DFT results

HSE gives Cd2TeSe (P-4m2) (remark: doubtful: it includes the strain energy of another functional's geometry) an energy of mixing from CdTe and CdSe in the F-43m structure of 15.68 meV/atom.